Computed values

1. Zn₂SeTe [P3m1, No. 156]: GLLB-SC hole mass (harmonic mean over directions) 0.261 m_e
2. wurtzite magnesium telluride, +0.75% (0001) biaxial strain: optB88-vdW hole mass (harmonic mean over directions) 0.462 m_e, energy relative to the unstrained cell 0.818 meV/atom, mean in-plane stress, positive in tension 0.469 GPa
3. Ca2AuN [Fm-3m], at 10 GPa: PBEsol (remark: doubtful: the gap is so narrow that the bands may be inverted) hole mass (harmonic mean over directions) 0.214 m_e
4. TiSi₃C₄ [P3m1, No. 156]: LDA hole mass (harmonic mean over directions) 0.728 m_e
5. YIn₄N₅ (yttrium indium nitride) [R3̄m, No. 166]: PBEsol (remark: doubtful) hole mass (harmonic mean over directions) 0.417 m_e
6. MgCd₃S₄ (magnesium cadmium sulfide) [Pm, No. 6]: PBEsol hole mass (harmonic mean over directions) 0.427 m_e
7. Ag₃PO₄ (silver(I) phosphate) [C2/c, No. 15], +1% (010) biaxial strain: PBE hole mass (harmonic mean over directions) 1.608 m_e, energy relative to the unstrained cell 0.457 meV/atom, mean in-plane stress, positive in tension 0.599 GPa
8. AlIn3N4 [P-43m]: PBE (remark: doubtful) hole mass (harmonic mean over directions) 0.960 m_e
9. GeSi5 [Imm2], +3.6% shear strain between [100] and [001]: GFN1-xTB (tight binding) (remark: doubtful: the gap is so narrow that the bands may be inverted) hole mass (harmonic mean over directions) 0.295 m_e
10. HfGeSi₂O₈ [Cmm2, No. 35]: PBEsol hole mass (harmonic mean over directions) 1.644 m_e, shear modulus (Hill average) 147.9 GPa, Young's modulus (Hill average) 371.2 GPa
11. Ga3PAs2 [P3m1], -2% uniaxial strain along [1-100]: PBEsol hole mass (harmonic mean over directions) 0.142 m_e, energy relative to the unstrained cell 3.500 meV/atom, uniaxial stress, positive in tension -2.472 GPa
12. matlockite-type bismuthyl bromide, +2.4% (001) biaxial strain: LDA hole mass (harmonic mean over directions) 1.314 m_e
13. Li₂TaNbO₆ (lithium tantalum niobium oxide) [R3, No. 146]: LDA hole mass (harmonic mean over directions) 4.292 m_e
14. In3AlP2As2 [Cm], +2% biaxial strain in the (001) plane: vdW-DF-C09 hole mass (harmonic mean over directions) 0.108 m_e
15. MgZn₃Cd₂O₆ (magnesium zinc cadmium oxide) [Cm, No. 8], -1% (100) biaxial strain: PW91 hole mass (harmonic mean over directions) 0.431 m_e, energy relative to the unstrained cell 1.137 meV/atom, mean in-plane stress, positive in tension -1.404 GPa
16. Br₂Cl₃F₃ [Cm, No. 8], under uniaxial strain of -1.2% in the [010] direction: LDA (remark: doubtful: it relaxed to a cell whose proportions differ from the given one's by over 8%) hole mass (harmonic mean over directions) 2.433 m_e, energy relative to the unstrained cell 0.262 meV/atom, uniaxial stress, positive in tension -0.341 GPa
17. wurtzite cuprous chloride, under uniaxial strain of -0.8% in the [11̄00] direction: RPBE hole mass (harmonic mean over directions) 1.094 m_e, energy relative to the unstrained cell 0.174 meV/atom, uniaxial stress, positive in tension -0.232 GPa; vs observed: unstrained CuCl (F-43m): hole mass 2 m_e
18. Ba₃Ti₂O₇ (barium titanium oxide) [Fmm2, No. 42], +2% biaxial strain in (001), no Poisson relaxation: PBEsol (remark: doubtful) hole mass (harmonic mean over directions) 1.469 m_e
19. In2Ga2SSe3 [P3m1]: PBE+D3(BJ) hole mass (harmonic mean over directions) 0.177 m_e
20. Mo₄S₇Se [P3m1, No. 156], -1.5% biaxial strain in (0001), no Poisson relaxation: optB88-vdW hole mass (harmonic mean over directions) 1.085 m_e
21. HfTi₃O₈ (hafnium titanium oxide) [R3̄m, No. 166], in the HfZr₃O₈ lattice: PBE hole mass (harmonic mean over directions) 0.632 m_e
22. Cs₅RbI₆ (cesium rubidium iodide) [P3̄m1, No. 164]: PBEsol hole mass (harmonic mean over directions) 1.181 m_e, shear modulus (Hill average) 4.55 GPa, Young's modulus (Hill average) 11.88 GPa, elastic constant C11 16.07 GPa, elastic constant C12 5.69 GPa
23. SnGe₂SiO₈ [C2/m, No. 12], +1.5% (001) biaxial strain: LDA hole mass (harmonic mean over directions) 1.372 m_e, energy relative to the unstrained cell 5.289 meV/atom, mean in-plane stress, positive in tension 5.983 GPa
24. Pb2ZrTiO6 [I4mm], +1% biaxial strain in the (001) plane: PBEsol hole mass (harmonic mean over directions) 0.512 m_e, energy relative to the unstrained cell 1.790 meV/atom, mean in-plane stress, positive in tension 2.317 GPa